r²SCAN predicts that Si at the Σ13 (431)[-111] symmetric tilt grain boundary in bcc Mo (one solute atom per 1.01 nm²) (remark: this method missed its lab check) has a segregation energy at the most stable site, relative to a substitutional site in bulk Mo (negative = favorable segregation) of -0.77 eV.